First-principles data

Task: estimate the PBE result for the (11-20) surface of HfZr2S6 (space group P-3m1) (7.0 Å film).
Answer: E_vac − E_CBM 4.72 eV